First-principles data

With MS2, we obtain for AgTa₃W₄ (#6) (external pressure of 15 GPa) a density of states N(E) averaged over approximately E_F ± 0.2 eV of 0.669 states/eV per atom.